Calculated properties

Task: estimate the PBEsol result for BaSrMgB2S6 (Cm) (+2% biaxial strain in the (100) plane).
Answer: wavenumber of the lowest-lying optical phonon at the Brillouin zone centre (negative if imaginary) -63.16 cm-1, one-third of the trace of the high-frequency dielectric tensor 5.284 and direction-averaged n(0) 2.299

Q: What does PBEsol give for RaSe₃Sr₂ (P-3m1) (+2% biaxial (11-20) strain at constant perpendicular cell length)?
A: The wavenumber of the lowest-lying optical phonon at the Brillouin zone centre (negative if imaginary) is 52.75 cm-1, the one-third of the trace of the high-frequency dielectric tensor is 5.349 and the direction-averaged n(0) is 2.313.